First-principles data

Formula & Symmetry & System & lab value & Functional & Remark & Result \\
\hline
BeEr$_6$S$_5$ & C2/m & - & - & DFT (r2SCAN) & - & density 7.88 g/cm³; energy above competing phases -11 meV/atom; states at Fermi level 0.28 per eV per atom \\
alpha-Ti & P63/mmc & - & bulk modulus 105.1 GPa (300 K) & DFT (r2SCAN) & - & bulk modulus 117 GPa \\
Ga$_2$MgSiN$_4$ & Pmn2$_1$ & - & - & r2SCAN, from the elastic constants & - & longitudinal sound speed of a polycrystal 8.55 km/s; shear sound speed of a polycrystal 4.90 km/s; Debye temperature from the elastic constants 728 K \\
NASICON-type Ti$_2$P$_3$O$_{12}$ & - & - & - & hybrid DFT (HSE06) & - & net magnetic moment 0.1 μB per atom \\
Ga$_2$AgLiTe$_4$ & I-4 & - & - & PBEsol, with HSE06's band energies & - & acoustic phonons' share of the electrons' resistance, to the nearest 5% 5 %; momentum relaxation time of electrons 87 fs; electron mobility from full matrix elements, along the best axis 890 cm²/(V s); size of the Seebeck coefficient with 10¹⁸ electrons per cm³, by that model 240 μV/K; electrons' density-of-states mass on HSE06's bands 0.16 mₑ; electron mobility in the basal plane, where the crystal is tetragonal, trigonal or hexagonal 890 cm²/(V s) \\
Hg3CdTe4 & P-43m & - & - & hybrid DFT (HSE06) & - & calculated least direct gap 0.33 eV; calculated band gap with spin-orbit coupling 0.00 eV \\
TlTaO4 & P2/c & - & - & r2SCANh & without LO-TO splitting & highest zone-center phonon frequency 804 cm⁻¹ \\
ε-Ti2N & P42/mnm & - & - & DFT (r2SCAN) & - & phonon-limited resistivity at 300 K along the best direction in r2SCAN, with any correction for spin-orbit coupling 12.91 μΩ cm \\
GaHgSbTe & R3m & - & - & DFT (r2SCAN) & without scattering by electrons & lattice thermal conductivity along a at 300 K by the Boltzmann equation in r2SCAN 2.33 W/(m K); lattice thermal conductivity along b at 300 K by the Boltzmann equation in r2SCAN 2.33 W/(m K); lattice thermal conductivity along c at 300 K by the Boltzmann equation in r2SCAN 1.40 W/(m K); mean lattice thermal conductivity with one isotope of each element at 300 K by the Boltzmann equation in r2SCAN 2.03 W/(m K); lattice thermal conductivity in its best direction at 300 K by the Boltzmann equation in r2SCAN 2.33 W/(m K) \\
BiYLa & P4/nmm & - & - & DFT (r2SCAN) & - & formation energy -0.9 eV per atom \\
GaCu$_2$Sc$_3$ & P-3m1 & (10-10) facet & - & DFT (r2SCAN) & - & surface energy 1.5 J/m² \\
AuAgSe$_2$ & P2$_1$/c & - & - & DFT (r2SCAN) & - & net magnetic moment 0.0 μB per atom \\
cubic Rb$_2$GeF$_6$ & - & - & - & G0W0 with spin-orbit coupling & - & calculated band gap 11.5 eV \\
HgCu$_2$SiSeS$_3$ & Cm & - & - & Boltzmann equation in r2SCAN & - & share of the lattice thermal conductivity that is tunnelling between modes at 300 K by the Boltzmann equation in r2SCAN 8.33 %; ratio of the best direction's lattice thermal conductivity to the worst's at 300 K by the Boltzmann equation in r2SCAN 1.92; lattice thermal conductivity in its worst direction at 300 K by the Boltzmann equation in r2SCAN 0.85 W/(m K); mean width of the phonons, as a share of their frequency, in r2SCAN at 300 K 4.2 %; mean lattice thermal conductivity in r2SCAN at 300 K 1.35 W/(m K) \\
BeMgSe$_2$ & I-42d & - & - & r2SCAN+rVV10 & - & lattice thermal conductivity along a at 300 K by the Boltzmann equation in r2SCAN 19.42 W/(m K); lattice thermal conductivity along b at 300 K by the Boltzmann equation in r2SCAN 19.42 W/(m K); lattice thermal conductivity along c at 300 K by the Boltzmann equation in r2SCAN 17.01 W/(m K); free path beyond which half of the heat is carried at 300 K by the Boltzmann equation in r2SCAN 108.1 nm; mean lattice thermal conductivity with one isotope of each element at 300 K by the Boltzmann equation in r2SCAN 20.45 W/(m K); share of the heat-carrying phonons' scattering that is by four-phonon collisions at 300 K by the Boltzmann equation in r2SCAN 7.4 % \\
Nd2Rh3Al9 & Cmcm & gap: HSE06, wavelength: 365, period: 100, width: 30, height: 150 & - & PBEsol, with independent particles & - & film's refractive index n at 365 nm 2.90; film's extinction coefficient k at 365 nm 2.96 \\